When alpha-cobalt in P6_3/mmc (spin polarisation off) is calculated with r2SCAN meta-GGA, the formation enthalpy is 0.5 eV atom⁻¹. Measurements on Co (β, fcc, Fm-3m) find a formation enthalpy of 0.11 kcal/mol (298 K, relative to hexagonal α-Co).
We ran r²SCAN+rVV10 on Na2Mg(SO3)2·2H2O in P-1 and found that its formation enthalpy is -1.7 eV atom⁻¹.
When zinc blende magnesia (spin polarisation off) is calculated with r2SCAN meta-GGA, the formation enthalpy is -2.8 eV atom⁻¹. Experiment gives MgO (Fm-3m) a formation enthalpy of -603 kJ/mol (from combustion enthalpy of the element).
When KNaGdTaO5 in P4/nmm is calculated with r2SCAN meta-GGA, the formation enthalpy is -3.0 eV atom⁻¹.
We ran r2SCAN meta-GGA on HfCuAl in Amm2 and found that its formation enthalpy is -0.4 eV atom⁻¹.
We ran r2SCAN meta-GGA on SmNiGa4 in Cmcm and found that its formation enthalpy is -0.6 eV atom⁻¹.
When CuAgZn2 in P4/mmm is calculated with r2SCAN meta-GGA, the formation enthalpy is -0.1 eV atom⁻¹.
When Ca3Al2As4 in C2/c is calculated with DFT (PBEsol), the formation enthalpy is -1.0 eV atom⁻¹.
We ran r2SCAN meta-GGA on Mn2CoGe5 in P-4n2 and found that its formation enthalpy is 0.1 eV atom⁻¹.
We ran r²SCAN0 on cubic magnesium hexafluorozirconate and found that its formation enthalpy is -4.1 eV atom⁻¹.
We ran r2SCAN meta-GGA on PrIrSb in Pnma and found that its formation enthalpy is -1.0 eV atom⁻¹.
When Zr3O in R32 is calculated with r2SCAN meta-GGA, the formation enthalpy is -1.5 eV atom⁻¹.
We ran r²SCAN+rVV10 on Y3ThSb4 in Cmmm and found that its formation enthalpy is -1.3 eV atom⁻¹.
When Ba2Ti6O13 in C2/m is calculated with r2SCAN meta-GGA, the formation enthalpy is -3.4 eV atom⁻¹.
When La2MoN3 in C2/m is calculated with r2SCAN meta-GGA, the formation enthalpy is -1.3 eV atom⁻¹.
When MgAs4 in P4_12_12 is calculated with r²SCAN+rVV10, the formation enthalpy is -0.3 eV atom⁻¹. As measured, it has a formation enthalpy of -126 kJ/mol, or -0.261 eV/atom (298 K).
We ran r2SCAN meta-GGA on LiSr4B3N6 in Im-3m and found that its formation enthalpy is -1.3 eV atom⁻¹.
When YZnAl in P6_3/mmc is calculated with r2SCAN meta-GGA, the formation enthalpy is -0.5 eV atom⁻¹.
We ran r²SCAN+rVV10 on NbTe4 (niobium tetratelluride) in P4/mcc and found that its formation enthalpy is -0.4 eV atom⁻¹.
We ran r2SCAN meta-GGA on Hf5Sb9 in P4/n and found that its formation enthalpy is -0.5 eV atom⁻¹.
When B19 TiPd in Pmma is calculated with r2SCAN meta-GGA, the formation enthalpy is -0.6 eV atom⁻¹.
When CdAs2 in I4122 is calculated with r2SCAN meta-GGA, the formation enthalpy is -0.1 eV atom⁻¹. Experimentally, it has a formation enthalpy of -4.2 kcal/mol (298 K).
We ran r2SCAN meta-GGA on orthorhombic Sm(CO3)(OH) in P2_12_12_1 and found that its formation enthalpy is -2.3 eV atom⁻¹.
We ran r2SCAN meta-GGA on CaPtGa5 in P4/mmm and found that its formation enthalpy is -0.5 eV atom⁻¹.
We ran r2SCAN meta-GGA on Ga2S3 in C2/c and found that its formation enthalpy is -0.2 eV atom⁻¹. As measured, Ga2S3 (Cc) has a formation enthalpy of -516.3 kJ/mol, or -1.07 eV/atom (298 K).
We ran r2SCAN meta-GGA on Hf3AuN in Pm-3m and found that its formation enthalpy is -1.0 eV atom⁻¹.
When 2H-copper(I) aluminate in P6_3/mmc is calculated with r²SCAN+rVV10, the formation enthalpy is -2.3 eV atom⁻¹.
When AgGe32Si31 in P-43m is calculated with r2SCAN meta-GGA, the formation enthalpy is 0.1 eV atom⁻¹.
We ran r2SCAN meta-GGA on BaRuGa3 in Cmcm and found that its formation enthalpy is -0.3 eV atom⁻¹.
When BaGeSi3O9 in P-6c2 is calculated with r2SCAN meta-GGA, the formation enthalpy is -2.9 eV atom⁻¹.
We ran r²SCAN+D4 on VSCl in Pmmn and found that its formation enthalpy is -1.4 eV atom⁻¹.
We ran r²SCAN+rVV10 on pyrochlore calcium pyrotantalate and found that its formation enthalpy is -3.4 eV atom⁻¹.